DFT results

When a Ge-on-Se substitution in 1T-TiSe2 (space group P-3m1, trigonal) (1/18 substitution) is calculated with rev-vdW-DF2, the density of states N(E) averaged over approximately EF ± 0.4 eV is 0.466 states/eV per atom.
When a Pb-on-Al substitution (site 3 of 3) in NbRu6Al5 (space group C2/m, monoclinic) (1/10 substitution) is calculated with r²SCAN, the density of states N(E) averaged over approximately EF ± 0.4 eV is 0.574 states/eV per atom.